{"compound": "Ni2Pt3Co3", "space_group": "Fmmm", "method": "LDA", "remark": "doubtful: it includes the strain energy of another functional's geometry", "mixing energy relative to Co3Ni and Pt3Ni in the Pm-3m structure [meV/atom]": 3.64}